Simulation summary

[DFT (LDA)] perovskite CaTiO3 with 1 Ca substituting for Ti and 1 O vacancy per 8 formula units, lowest arrangement found, stress-free, space group P1, pseudocubic axes a ≤ b ≤ c (remark: the same calculation in r2SCAN+rVV10 missed its lab check; the cell is polar, so this may be a frozen ferroelectric's response): soft phonon frequency for polarization along a = 63 cm-1, ω_soft (E ∥ b) = 95 cm-1, polar soft-mode frequency ωSM along c = 150 cm-1, relative contribution of the soft mode to the lattice dielectric constant along a = 0.14, fraction of the b-axis ionic permittivity due to the soft mode = 0.31, soft-mode fraction of the ionic dielectric tensor component ε_ion,cc = 0.16
[DFT (LDA)] Al/Ta co-substituted rutile TiO2 (1 Al and 1 Ta per 8 f.u., each replacing one Ti), lowest arrangement found, (110) film clamped to the lattice of IrO2, space group Cm, the ideal rutile cell's axes a ≤ b (remark: the same calculation in r2SCAN+rVV10 missed its lab check; for one orientation of the dopants; the cell is polar, so this may be a frozen ferroelectric's response; r2SCAN+rVV10 missed a lab check of how strain shifts anatase's soft mode; undoped rutile TiO2 comes out much too soft): soft phonon frequency for polarization along a = 25 cm-1, ω_soft (E ∥ b) = 25 cm-1, polar soft-mode frequency ωSM along c = 61 cm-1, relative contribution of the soft mode to the lattice dielectric constant along a = 0.41, fraction of the b-axis ionic permittivity due to the soft mode = 0.41, soft-mode fraction of the ionic dielectric tensor component ε_ion,cc = 0.35
[DFT (PBEsol)] Sn-substituted rutile TiO2 (1 Sn_Ti per 8-f.u. cell), (101) film clamped to the lattice of MoO2, space group P1, the ideal rutile cell's axes (remark: the same calculation in r2SCAN+rVV10 missed its lab check; for one orientation of the dopants; the cell is polar, so this may be a frozen ferroelectric's response; r2SCAN+rVV10 missed a lab check of how strain shifts anatase's soft mode; undoped rutile TiO2 comes out much too soft): soft phonon frequency for polarization along a = 72 cm-1, ω_soft (E ∥ b) = 72 cm-1, polar soft-mode frequency ωSM along c = 99 cm-1, relative contribution of the soft mode to the lattice dielectric constant along a = 0.28, fraction of the b-axis ionic permittivity due to the soft mode = 0.12, soft-mode fraction of the ionic dielectric tensor component ε_ion,cc = 0.50
[DFT (LDA)] anatase TiO2 with 1 B for Ti and 1 F for O in 8 formula units, lowest arrangement found, stress-free, space group P1, the ideal anatase cell's axes a ≤ b (remark: the same calculation in r2SCAN+rVV10 missed its lab check; the cell is polar, so this may be a frozen ferroelectric's response): soft phonon frequency for polarization along a = 90 cm-1, ω_soft (E ∥ b) = 233 cm-1, polar soft-mode frequency ωSM along c = 284 cm-1, relative contribution of the soft mode to the lattice dielectric constant along a = 0.10, fraction of the b-axis ionic permittivity due to the soft mode = 0.10, soft-mode fraction of the ionic dielectric tensor component ε_ion,cc = 0.10
[DFT (LDA)] perovskite compound LaAlO3, (110) film at +2% biaxial strain, space group C2/c, pseudocubic axes a ≤ b (remark: the same calculation in r2SCAN+rVV10 missed its lab check; r2SCAN+rVV10 missed a lab check of how strain shifts anatase's soft mode): soft phonon frequency for polarization along a = 162 cm-1, ω_soft (E ∥ b) = 162 cm-1, polar soft-mode frequency ωSM along c = 162 cm-1, relative contribution of the soft mode to the lattice dielectric constant along a = 0.15, fraction of the b-axis ionic permittivity due to the soft mode = 0.15, soft-mode fraction of the ionic dielectric tensor component ε_ion,cc = 0.60
[DFT (PBEsol)] rutile TiO2 with 2 Ti replaced by Al and 1 oxygen vacancy in a supercell of 8 formula units, lowest arrangement found, (001) film clamped to the lattice of RuO2, space group Cm, the ideal rutile cell's axes a ≤ b (remark: the same calculation in r2SCAN+rVV10 missed its lab check; r2SCAN+rVV10 missed a lab check of how strain shifts anatase's soft mode; undoped rutile TiO2 comes out much too soft): soft phonon frequency for polarization along a = 264 cm-1, ω_soft (E ∥ b) = 264 cm-1, polar soft-mode frequency ωSM along c = 123 cm-1, relative contribution of the soft mode to the lattice dielectric constant along a = 0.12, fraction of the b-axis ionic permittivity due to the soft mode = 0.12, soft-mode fraction of the ionic dielectric tensor component ε_ion,cc = 0.19
[DFT (PBEsol)] (Y, F) co-substituted perovskite BaTiO3 (1 Y on Ti sites and 1 F on O sites per 8 formula units), lowest arrangement found, stress-free, space group P1, pseudocubic axes a ≤ b ≤ c (remark: the same calculation in r2SCAN+rVV10 missed its lab check; the cell is polar, so this may be a frozen ferroelectric's response): soft phonon frequency for polarization along a = 143 cm-1, ω_soft (E ∥ b) = 146 cm-1, polar soft-mode frequency ωSM along c = 138 cm-1, relative contribution of the soft mode to the lattice dielectric constant along a = 0.24, fraction of the b-axis ionic permittivity due to the soft mode = 0.27, soft-mode fraction of the ionic dielectric tensor component ε_ion,cc = 0.21
[DFT (PBEsol)] anatase TiO2 co-doped with 2 Al and 2 Ta on Ti sites per 8 formula units, lowest arrangement found, stress-free, space group C222, the ideal anatase cell's axes a ≤ b (remark: the same calculation in r2SCAN+rVV10 missed its lab check): soft phonon frequency for polarization along a = 216 cm-1, ω_soft (E ∥ b) = 216 cm-1, polar soft-mode frequency ωSM along c = 359 cm-1, relative contribution of the soft mode to the lattice dielectric constant along a = 0.27, fraction of the b-axis ionic permittivity due to the soft mode = 0.27, soft-mode fraction of the ionic dielectric tensor component ε_ion,cc = 0.68
[r²SCAN+rVV10] rutile-structured TiO2 with Gd-for-Ti and F-for-O substitutions (1 and 1, respectively, per 8-f.u. supercell), lowest arrangement found, stress-free, space group P1, the ideal rutile cell's axes a ≤ b (remark: this method missed its lab check; the cell is polar, so this may be a frozen ferroelectric's response; undoped rutile TiO2 comes out much too soft): soft phonon frequency for polarization along a = 33 cm-1, ω_soft (E ∥ b) = 33 cm-1, polar soft-mode frequency ωSM along c = 97 cm-1, relative contribution of the soft mode to the lattice dielectric constant along a = 0.11, fraction of the b-axis ionic permittivity due to the soft mode = 0.20, soft-mode fraction of the ionic dielectric tensor component ε_ion,cc = 0.11
[r²SCAN+rVV10] perovskite SrTiO3/BaTiO3 (111) superlattice, 1 and 1 cation planes in turn, stress-free, space group R3m, pseudocubic axes a ≤ b ≤ c (remark: this method missed its lab check; the cell is polar, so this may be a frozen ferroelectric's response; omits the quantum motion that keeps real SrTiO3 non-polar): soft phonon frequency for polarization along a = 111 cm-1, ω_soft (E ∥ b) = 111 cm-1, polar soft-mode frequency ωSM along c = 111 cm-1, relative contribution of the soft mode to the lattice dielectric constant along a = 0.18, fraction of the b-axis ionic permittivity due to the soft mode = 0.18, soft-mode fraction of the ionic dielectric tensor component ε_ion,cc = 0.18
[r²SCAN+rVV10] layered Ruddlesden-Popper perovskite Sr2TiO4, (001) film clamped to the lattice of SrRuO3, space group I4/mmm, the ideal Ruddlesden-Popper cell's axes a ≤ b (remark: this method missed its lab check; r2SCAN+rVV10 missed a lab check of how strain shifts anatase's soft mode): soft phonon frequency for polarization along a = 116 cm-1, ω_soft (E ∥ b) = 116 cm-1, polar soft-mode frequency ωSM along c = 221 cm-1, relative contribution of the soft mode to the lattice dielectric constant along a = 0.91, fraction of the b-axis ionic permittivity due to the soft mode = 0.91, soft-mode fraction of the ionic dielectric tensor component ε_ion,cc = 0.29
[DFT (LDA)] (001) MgO/BeO superlattice in the rock-salt structure, 7 and 1 cation planes in turn, stress-free, space group Pmc21, pseudocubic axes a ≤ b (remark: the same calculation in r2SCAN+rVV10 missed its lab check; functionals give different space groups): soft phonon frequency for polarization along a = 406 cm-1, ω_soft (E ∥ b) = 402 cm-1, polar soft-mode frequency ωSM along c = 287 cm-1, relative contribution of the soft mode to the lattice dielectric constant along a = 0.66, fraction of the b-axis ionic permittivity due to the soft mode = 0.66, soft-mode fraction of the ionic dielectric tensor component ε_ion,cc = 0.51
[DFT (LDA)] anatase TiO2 with 2 Bi for Ti and 1 O vacancy in 8 formula units, lowest arrangement found, stress-free, space group P-1, the ideal anatase cell's axes a ≤ b (remark: the same calculation in r2SCAN+rVV10 missed its lab check; the anatase cell is probably only metastable): soft phonon frequency for polarization along a = 247 cm-1, ω_soft (E ∥ b) = 120 cm-1, polar soft-mode frequency ωSM along c = 110 cm-1, relative contribution of the soft mode to the lattice dielectric constant along a = 0.16, fraction of the b-axis ionic permittivity due to the soft mode = 0.16, soft-mode fraction of the ionic dielectric tensor component ε_ion,cc = 0.18
[r²SCAN+rVV10] (001) SrO/BaO superlattice in the rock-salt structure, 3 and 1 cation planes in turn, stress-free, space group P4/mmm, pseudocubic axes a ≤ b (remark: this method missed its lab check): soft phonon frequency for polarization along a = 166 cm-1, ω_soft (E ∥ b) = 166 cm-1, polar soft-mode frequency ωSM along c = 99 cm-1, relative contribution of the soft mode to the lattice dielectric constant along a = 0.82, fraction of the b-axis ionic permittivity due to the soft mode = 0.82, soft-mode fraction of the ionic dielectric tensor component ε_ion,cc = 0.80
[DFT (LDA)] MgO in the rock-salt structure with Be occupying 1 of the 16 Mg sites in the cell, (111) film at -1% biaxial strain, space group Cm, pseudocubic axes a ≤ b ≤ c (remark: the same calculation in r2SCAN+rVV10 missed its lab check; r2SCAN+rVV10 missed a lab check of how strain shifts anatase's soft mode): soft phonon frequency for polarization along a = 402 cm-1, ω_soft (E ∥ b) = 402 cm-1, polar soft-mode frequency ωSM along c = 376 cm-1, relative contribution of the soft mode to the lattice dielectric constant along a = 0.13, fraction of the b-axis ionic permittivity due to the soft mode = 0.13, soft-mode fraction of the ionic dielectric tensor component ε_ion,cc = 0.12
[DFT (LDA)] (001) SrO/BaO superlattice in the rock-salt structure, 2 and 2 cation planes in turn, stress-free, space group P4/nmm, pseudocubic axes a ≤ b (remark: the same calculation in r2SCAN+rVV10 missed its lab check): soft phonon frequency for polarization along a = 136 cm-1, ω_soft (E ∥ b) = 136 cm-1, polar soft-mode frequency ωSM along c = 120 cm-1, relative contribution of the soft mode to the lattice dielectric constant along a = 0.80, fraction of the b-axis ionic permittivity due to the soft mode = 0.80, soft-mode fraction of the ionic dielectric tensor component ε_ion,cc = 0.65